First-principles data

crystal, symmetry, method, shear modulus μ [GPa], Young's modulus E [GPa]
triclinic O13Si4V4, "P-1, triclinic", r²SCAN+U, 55, 143
Sr8Y3Cu8GaNb4O32, Imm2, r²SCAN+U, 69, 177
CuGa2Te4, I-4, r²SCAN, 16, 41
orthorhombic Al2O6W, "Pbcn, orthorhombic", r²SCAN, 131, 333
Sr2CdWO6, P21/c, r²SCAN+rVV10, 56, 150
Ca2MgBi2, Cmc21, r²SCAN+rVV10, 21, 52
HfTi3N4, Cmmm, r²SCAN, 189, 464
tetragonal IrPd40Sn8Y7, "I4/mmm, tetragonal", r²SCAN, 48, 130
Y7Pd2Te2, Imm2, r²SCAN+rVV10, 29, 76
orthorhombic CuFeGe2Ni, "Pmma, orthorhombic", r²SCAN, 74, 189
monoclinic CGd2N6Si4, "P2_1/c, monoclinic", r²SCAN, 106, 265
monoclinic Ca2O4Ru, "P2_1/c, monoclinic", r²SCAN, 44, 120